DFT results

NiAl [Pm-3m], in hydrostatic tension by r2SCAN => distance between the Ni-Al neighbours that the load stretches most (at 0% mean linear strain) 2.477 Å, distance between the Ni-Al neighbours that the load stretches most (at 0.8% mean linear strain) 2.497 Å, distance between the Ni-Al neighbours that the load stretches most (at 2% mean linear strain) 2.527 Å, distance between the Ni-Al neighbours that the load stretches most (at 4% mean linear strain) 2.576 Å, distance between the Ni-Al neighbours that the load stretches most (at 6% mean linear strain) 2.626 Å, distance between the Ni-Al neighbours that the load stretches most (at 8% mean linear strain) 2.675 Å
HfN [#225], interstitial W diffusion by r2SCAN => Bader charge of W (in the lowest state) 0.26 e, magnetic moment of W (in the lowest state) 0.0 μB, relaxation volume (in the lowest state) 27.6 Å³, shortest W-N distance (in the lowest state) 2.03 Å, shortest W-Hf distance (in the lowest state) 2.28 Å
wurtzite GaN doped with 25% In on the cation sites, no applied stress, one SQS realization with cell contents Ga36In12N48, uniformly poled (one domain) by HSE06 (remark: the same calculation in r2SCAN+rVV10 missed its lab check) => piezoelectric constant d33 3.6 pm/V, piezoelectric constant d31 -1.8 pm/V, piezoelectric constant d15 -3.8 pm/V, piezoelectric constant d33,f of a clamped film (along c) 2.61 pm/V
atomic boron overlayer on the iridium (211) surface, in-plane cell area 1.09 nm² by r²SCAN+rVV10//rev-vdW-DF2 => mean formation energy per adsorbate (0.9 per nm², against BH3(g) and H2(g)) -2.48 eV, mean formation energy per adsorbate (3.7 per nm², against BH3(g) and H2(g)) -2.25 eV, mean formation energy per adsorbate (5.5 per nm², against BH3(g) and H2(g)) -1.93 eV, mean formation energy per adsorbate (23.8 per nm², against BH3(g) and H2(g)) -1.29 eV
wurtzite Al0.67Sc0.33N doped with 4.17% In on the cation sites, unstressed, one Al30Sc16In2N48 SQS, uniform polarity inversion across the flat-layer hexagonal state by HSE06 on r²SCAN+rVV10 geometries => calculated band gap (at the transition state) 2.9 eV
bare TiN(100) slab, reaction MoOF4 → MoOF3* + F* at a full inhibitor layer of bis(dimethylamino)dimethylsilane (bound by SiMe2(NMe2)2 → SiC4H12N* + C2H6N*; 1.1 per nm²), lateral cell area 1.78 nm², under 10 Pa of gas by transition-state theory on optB88-vdW//r²SCAN+rVV10 (remark: not checked against measurements; its electronic state is in doubt; with estimated vibrations) => Arrhenius activation energy of the reaction from the adsorbed state (400 °C) 1.25 eV, log10 of the rate constant of the reaction from the adsorbed state in s⁻¹ (400 °C) 3.9, log10 of the reverse rate constant in s⁻¹ (400 °C) 6.0, log10 of the forward rate per site in s⁻¹, ignoring the reverse reaction (400 °C) 3.7
LuAu2 [#139], r2SCAN-relaxed structure by HSE06 => product ρλ of resistivity and mean free path (constant mean free path, along a) 16.6 ×10⁻¹⁶ Ω m², product ρλ of resistivity and mean free path (constant mean free path, along c) 15.0 ×10⁻¹⁶ Ω m², product ρλ of resistivity and mean free path (constant mean free path, from the conductivity's mean over directions) 16.0 ×10⁻¹⁶ Ω m²
B/P co-doped amorphous silica (3 B and 2 P per 14 Si, Si28B6P4O75 supercell), one CH4 molecule, guest in the most stable position of one cell, its centre 2.88 Å from the nearest atom of the empty glass, nearest guest–host pair H–O at 2.61 Å by PBE0-D3(BJ) on r²SCAN+rVV10 geometries (remark: not checked against measurements; the glass is a bond-switching model) => solution energy (from the free gas, negative if bound) -0.21 eV
the gas-phase dissociative electron attachment e⁻ + ZrEtCl → ZrCl⁻ + C2H5 by ωB97M-V//ωB97X-D3(BJ) (remark: not checked against measurements; a ground state's spin is unsure) => thermochemical threshold energy at 0 K 1.83 eV
second intermediate in the aqueous cleavage of the Si-N bond of Si(OSiH3)2(OH)-NHSiH3 (a cluster model of silicon oxynitride) by water, 3 further explicit waters, in pure water, associative path; at this point: adduct by B3LYP-D4/C-PCM => Si-N distance (bond to the leaving group) 1.780 Å
a 3-atom Pt cluster on monolayer h-BN, lowest form found, unreacted with the surface by rev-vdW-DF2 (remark: the same calculation in r2SCAN+rVV10 missed its lab check) => binding energy per atom against isolated adatoms (positive if bound) 1.34 eV, energy to detach one atom as an isolated adatom 2.62 eV, energy per atom relative to the bulk metal 2.76 eV
solid Rh(C6H10O)(C5H5) (C6H10O has SMILES C=CCOCC=C), molecular crystal, SG P21/c, 4 f.u./primitive cell, hypothetical packing modeled on the Co analog by rev-vdW-DF2 => density 1.835 g/cm³, lattice constant along the unique axis 7.544 Å
interstitial O near the interfaces of HfO2 over SiO2 on Si(001), depth 0.6 Å in Si at interface 1 (top (001) Si face against SiO2), bonded to 2 Si in charge state 0 and to 2 Si in charge state -2 by HSE06 (remark: one site in one model; this method missed its lab check) => isotropic Si-29 hyperfine coupling of the atom with the most spin (charge state -1) -168.4 MHz
greenockite (CdS), As atom occupying a Cd lattice site by r²SCAN+rVV10 with HSE06 band edges (remark: a charge may not be stable) => transition level above valence band (+2/+1) 0.26 eV, transition level below conduction band (+2/+1) 1.97 eV
tetragonal (P42/nmc) Hf0.5Zr0.5O2 with Lu on 6.25% of the cation sites and Ta on 6.25% of the cation sites, stress-free, one quasi-random Hf14Zr14Lu2Ta2O64 cell by HSE06 (remark: the same calculation in r2SCAN+rVV10 missed its lab check; the tetragonal cell is distorted, and is tetragonal only on average; linear only in small fields) => mean static permittivity (at fixed strain) 44.9, lowest principal static permittivity (at fixed strain) 19.4, middle principal static permittivity (at fixed strain) 54.7, highest principal static permittivity (at fixed strain) 60.5
BF3 adsorption complex on hydroxylated rutile SnO2(110) (4.7 terminal OH/nm², 4.7 bridging OH/nm²), undissociated, 0.78 molecules/nm² by rev-vdW-DF2//r²SCAN+rVV10 (remark: not checked against measurements; depends on the slab's thickness; a bond of the surface opens) => adsorption energy (negative if bound) -1.05 eV